According to r2SCAN meta-GGA, the (110) surface of GdIr2 in Fd-3m (ending in Ir over GdIr) has a work function of 4.41 eV.